Simulation summary

Task: estimate the GFN1-xTB (tight binding) result for IrNi3Si4 (space group #6) (remark: doubtful: it relaxed to a cell whose proportions differ from the given one's by over 8%).
Answer: lowest q = 0 optical phonon frequency ν_opt (minus sign if imaginary) 79.39 cm^-1

Q: What does DFT-PBE give for AlAs3Ga4Sb2 (space group #8)?
A: The cell length a is 13.91 angstrom, the cell parameter along the b axis is 4.199 angstrom, the lattice constant c is 10.27 angstrom, the ρ_calc is 4.927 g cm⁻³, the average nearest-neighbour interatomic distance is 2.526 angstrom and the cell angle beta (conventional cell) is 119.6 deg.

Task: estimate the DFT-PBEsol result for CNTa4 (space group #157) (under biaxial strain of +1% in the (0001) plane, other dimensions fixed).
Answer: average nearest-neighbour interatomic distance 2.165 angstrom, shortest N–X distance (X in the first shell) 2.157 angstrom and distance from N to its farthest first-shell neighbor 2.180 angstrom

Task: estimate the DFT-PBE result for Mn2SeTe (space group #187).
Answer: cell length a 3.922 angstrom, lattice constant c 6.339 angstrom, ρ_calc 6.224 g cm⁻³, average nearest-neighbour interatomic distance 2.733 angstrom, shortest Te–X distance (X in the first shell) 2.829 angstrom and distance from Te to its farthest first-shell neighbor 2.829 angstrom